According to rev-vdW-DF2, bismuth substituting for tellurium in trigonal NbWS3Te [P3m1, trigonal] (1 in every 4, with +0.8% equibiaxial strain parallel to (0001) in the ordered crystal's frame) (remark: doubtful) has a D(E) averaged from about 0.4 eV below to about 0.4 eV above EF of 0.539 states/eV per atom.

According to r2SCAN+rVV10, the (010) surface of ferroselite (FeSe2) (14.5-Å-thick slab) (remark: doubtful: it includes the strain energy of another functional's geometry) has an E_surf of 1.35 J m⁻².

According to PBEsol, gallium substituting for aluminum in trigonal ZnAl2 [P-3m1, trigonal] (-3% (0001) biaxial strain ({111} of the parent cubic lattice), 5.56% Ga-doped) has a D(E) averaged from about 0.4 eV below to about 0.4 eV above EF of 0.320 states/eV per atom.

At the LDA level, tetragonal ordered K0.5Na0.5H [P4/mmm, tetragonal] shows a unit cell dimension a of 3.634 Å and a unit cell dimension c of 5.131 Å.

At the PBEsol level, PtAu [R-3m] shows a D(E) averaged from about 0.2 eV below to about 0.2 eV above EF of 0.587 states/eV per atom and a mean carrier speed at the Fermi energy of 6.437 10⁵ m/s.

At the PBE level, the (001) surface of B20 CoGe [P213, cubic] (9.3-Å-thick slab) shows a nearest-neighbor distance averaged over all atoms of 2.366 Å, a separation of the film's two opposite outermost atomic planes of 7.904 Å and a closest atom–atom distance of 2.325 Å.

At the rVV10 level, a neutral Ti-on-Nb antisite in TiNbSi4 [F222] (36-atom cell, from the pure elements) (remark: doubtful: it includes the strain energy of another functional's geometry) shows a defect formation energy of -0.18 eV.

At the PBEsol level, the (100) surface of CoMnCTe [Pmn21] (8.8 Å film) shows a magnetization M of 0.26 μB per atom.

According to RPBE, the (11-20) surface of rhombohedral YAlO3 [R-3c, rhombohedral] (5.3-Å-thick slab) has a valence band maximum below the vacuum level of 5.98 eV.

According to HSE03, antimony substituting for tin in monoclinic ZnSnSe2 [Pm, monoclinic] (site fraction 1/8) has a computed energy separation between the highest filled and lowest empty states of 0.144 eV, a net magnetic moment of the simulation cell (spin only) of 1 μB and a maximum local spin moment of 0.268 μB.

According to SevenNet-0 (machine-learned potential), triclinic Sr5Sb3O12 [P-1, triclinic] has a formation energy from the elements of -2.27 eV per atom.

At the LDA level, an ultrathin sheet of 2H-PbI2 [P-3m1, trigonal] (1L nanosheet) shows a valence band maximum below the vacuum level of 6.57 eV.

At the PBE+D3(BJ) level, an ultrathin sheet of monoclinic SnPtS2Se2 [C2/m, monoclinic] (1L nanosheet) shows a nearest-neighbor distance averaged over all atoms of 2.481 Å, a thickness t measured between outermost atomic centres of 3.141 Å, a unit cell dimension a of 3.678 Å and a lattice constant b of 6.340 Å.

At the LDA level, the (001) surface of C54 TiSi2 (4.3-Å-thick slab) shows an E_vac − EF of 4.00 eV. As measured, TiSi2 (Fddd) has a work function of 3.95 eV.

At the r2SCAN+D4 level, the (110) surface of CdO [F-43m] (7.3 Å film) shows an E_vac − E_CBM of 4.97 eV.

According to PBE, orthorhombic BaCaAl2Ga6 [C222, orthorhombic] (remark: doubtful) has an E_mix (ref. BaCaAl8 and BaCaGa8, both Cmmm) of -8.612 meV/atom.

According to GW (G₀W₀@PBE), NaLiTa2O6 [R3] has a computed band gap of 4.80 eV.

According to r²SCAN, WC-type NbN has a formation energy from the elements of -1.33 eV per atom. Measurements on NbN (phase not stated) find a formation enthalpy of -59 kcal/mol (298 K).

At the MACE-MPA-0 (machine-learned potential) level, trigonal Ga6P5N [P31m, trigonal] shows a mean atomic volume of 19.1 A^3/atom.

At the HSE06@PBE level, an ultrathin sheet of α-PbO [P4/nmm, tetragonal] (3 ML) shows a computed band gap of 2.48 eV. Measurements on bulk PbO (litharge (α, tetragonal), P4/nmm) find a band gap of 1.9 eV.

According to PBEsol, rhombohedral GaAlO3 [R32, rhombohedral] has a static εr of 12.7.

At the PET-MAD-S 1.6 (machine-learned potential) level, the (110) surface of rock-salt NbC (12.6-Å-thick slab) shows an E_surf of 3.25 J m⁻². When NbC (Fm-3m) is measured, the mean surface energy is 2.35 J/m².

According to PBE, the (100) surface of CoPtGeSi [P21] (9.6 Å film) has a nearest-neighbor distance averaged over all atoms of 2.383 Å, a separation of the film's two opposite outermost atomic planes of 7.994 Å and a closest atom–atom distance of 2.325 Å.

According to r²SCAN, Fe2SbAsS2 [P21] has a hole effective mass (harmonic mean over directions) of 1.148 m0.